Calculated properties

M08-SO gives Al6AsSb5 (Pmm2, #25) a theoretical minimum vertical band gap of 3.236 eV.